According to r2SCAN+rVV10, TlCu3Se2 (C2/m) has a crystallographic density Dx of 7.99 g/cc, a formation energy with respect to competing phases of 24 meV/atom and a cohesive energy per atom of 3.59 eV/atom.
When ThGe2 (Cmcm) is measured, the density is 8.64 g/cm³ (ZrSi2 type, pycnometry). According to DFT-r2SCAN, orthorhombic ThGe2 (No. 63) has a crystallographic density Dx of 8.86 g/cc, a formation energy with respect to competing phases of 23 meV/atom, a cohesive energy per atom of 5.22 eV/atom and a density of states at the Fermi level of 0.33 per eV per atom.
According to r2SCAN+rVV10, TlNbOBr4 (C2) has a crystallographic density Dx of 5.55 g/cc, a formation energy with respect to competing phases of -24 meV/atom and a cohesive energy per atom of 3.97 eV/atom.
According to DFT-r2SCAN, orthorhombic CaPdH (No. 63) has a crystallographic density Dx of 5.14 g/cc, a formation energy with respect to competing phases of 108 meV/atom, a cohesive energy per atom of 3.43 eV/atom and a density of states at the Fermi level of 0.30 per eV per atom.